DFT results

## Al3YN4 (Pmmm)
DFT (LDA) results
formation energy: -1.47 eV/atom